DFT results

We ran rev-vdW-DF2//r²SCAN+rVV10 on Si0.5Ge0.5(100)-(2×1) bearing one H on each dimer atom, following adsorption of 3.3 HF per square nanometre (cell area 1.23 nm²) (remark: a rebuilt layer, which a real surface needn't reach; one random arrangement of the alloy; r2SCAN+rVV10 missed its lab check on level shifts) and found that its shift of the vacuum level from the unmodified surface, relative to the potential deep in the slab is 0.49 eV.
When Cl at a vacancy of W near W on Si's site in W5Si3 (I4/mcm, tetragonal) (replacing one 8h Si atom) is calculated with PBEsol + defect scattering theory (remark: not checked against measurements; spin-orbit coupling would change it), the isotropic average of the dilute-limit defect resistivity per at.% is 82.9 μΩ cm per at.%.
We ran HSE06 on an O atom (bonded to 3 Al at 1.77 to 1.81 Å; 2.0 Å from the defect's centre; 3.0 Å into the amorphous Al2O3 from the interface) at an O vacancy (charge +2; 4.2 Å into the amorphous Al2O3 from the interface) in a stack of bilayer of a-HfO2 on top of a-Al2O3 (remark: one small model of the interface; includes a wider rearrangement of the stack) and found that its ground-state IAO charge of O is -0.88 e.
When MoSi2 (I4/mmm, tetragonal) (0.2 at.% Si-rich) is calculated with PBEsol + transition-state theory with r²SCAN vibrations (remark: the same calculation in r2SCAN missed its lab check on diffusion in compounds; may not be converged with the cell's size; a lower path may exist), the activation energy for net-transport (non-tracer) diffusion of Si in the basal plane at 300 °C is 4.13 eV, the log10 D of Si (D in cm²/s, net transport, not tracer) at 100 °C, perpendicular to the c axis is -55.1, the log10 D of Si (D in cm²/s, net transport, not tracer) at 300 °C, perpendicular to the c axis is -35.7 and the log10 D of Si (D in cm²/s, net transport, not tracer) at 400 °C, perpendicular to the c axis is -30.3.
When the H-O pair (H_i–O_i) in monoclinic HfO2 (total magnetic moment 1 μB for q = -2 and 0 μB for q = -3, metastable configuration at q = -3) is calculated with DD-r²SCAN (remark: one charge is never the lowest (negative U); the pair isn't bound at some charges; the carrier changes its orbital on the way; one vibration describes it poorly; the host also self-traps holes; from an extrapolated curve; such barriers missed their lab check, and real ones can be far lower), the nonradiative hole capture barrier in the Marcus approximation, charge state -3 before capture is 0.05 eV.
When the reaction Nb-O + HCl → Nb-Cl + H-O of one molecule with one Nb-O bond in amorphous Nb2O5 network (one bond selected for low ETS, r = 1.79 Å, CN(attacked Nb) = 6 O, CN(leaving O) = 2 Nb, θ(Nb–O–Nb) = 144°) is calculated with r²SCAN on r²SCAN+rVV10 geometries (remark: the same calculation in r2SCAN+rVV10 missed its lab check on reaction energies; a learned potential made the glass; other bonds change too; the search is unsure in glasses with a metal; the molecule falls apart with no barrier; the attacked bond doesn't fully break), the ΔEr with respect to the isolated gas molecule and the empty glass host (exothermic if < 0) is -0.40 eV.
We ran PBEsol on HSE06 geometries on F on O's site next to Hf on La's site in hexagonal La2O3 (P-3m1) (charge -1, spin 1/2, on the O site with 6 La at a mean 2.73 Å, about C1 symmetry, nucleus: O with 4 La at 2.32 to 2.39 Å, 2.37 Å from the atom with the most spin) (remark: the cell is far too small for this state) and found that its ¹⁷O Fermi contact term is -0.32 MHz, its axial component of the ¹⁷O hyperfine tensor, (A∥ − A_iso)/2 is -2.89 MHz, its eQV_zz/h at the ¹⁷O nucleus is 0.80 MHz and its ∫(ρ↑ − ρ↓) dV over the atom's Voronoi cell is 0.061 electrons.
We ran PBE0-D3(BJ)/SMD//B3LYP-D4 on the aqueous cleavage of the Zn-O bond of Zn(OH)(H2O)2-OZn(OH)(H2O)2 (a cluster model of an oxide of In, Ga, Zn or Sn, such as IGZO or ITO) by two HF (microsolvated by 3 additional H2O, c(preassociated etchant) = 1 mol/L, entering ligand first adds to the metal center) (remark: this method missed its lab check; includes the metal's uptake of water; the metal may hold too few waters; forms with a further bridge, which can be much lower, were left out) and found that its free-energy change from the separated reactants to the third intermediate at 25 °C (scissile bond intact, incoming non-water group coordinated to the metal) is -25.3 kJ mol⁻¹ and its Gibbs free energy of the product complex relative to the separated reactants at 25 °C is -54.4 kJ mol⁻¹.
We ran r²SCAN+rVV10 on the ligand transfer F* + BI3 → I* + BFI2, which hands I to a top Zn atom (originally bonded to 4 F and 1 O) on fluorinated wurtzite ZnO(10-10), with 11.9 F per nm² (1.34 nm² cell) (remark: this method missed its lab check on barriers; a higher saddle may lie on the way; the surface is metastable, as it has a lower form) and found that its Ea from the adsorbed state is 0.11 eV, its ΔETS (relative to the separated reactants) is -1.40 eV and its reverse activation barrier relative to the adsorbed products is 0.24 eV.
When HBr on NbSi2(10-12) with Si termination and an Br precoverage of 6.5 per nm² (A = 1.53 nm²) is calculated with optB88-vdW//rev-vdW-DF2 (remark: the same calculation in rev-vdW-DF2 missed its lab check on clean surfaces; the surface itself rearranges), the adsorption energy (negative values indicate binding) is -0.32 eV and the coverage-induced change in adsorption energy from the clean surface (positive if weaker) is -0.02 eV.
When molybdenum atoms randomly occupying zirconium lattice sites in ZrN (Fm-3m, cubic) (2.9 defects per 100 lattice sites, i.e. 6% of the Zr sublattice) is calculated with r²SCAN on PBEsol geometries, the electronic density of states at the Fermi energy, N(EF) is 0.31 states/(eV atom).
When In on Al's site near the interface of Al2O3 on As-terminated In0.5Ga0.5As(001) (5.1 Å into the amorphous Al2O3 from interface 1, the upper As-terminated (001) face of In0.5Ga0.5As against Al2O3, at a site bonded to 5 O) is calculated with HSE06 (remark: one site in one model; one charge is only metastable; the glass itself may hold the carrier; includes a wider rearrangement of the stack; not converged with the cell's size; this method missed its lab check), the defect level (0/-2) above EV of a-Al2O3 is 4.65 eV and the separation between the amorphous Al2O3 conduction-band edge and the 0/-2 trap level, EC − Et is 0.79 eV.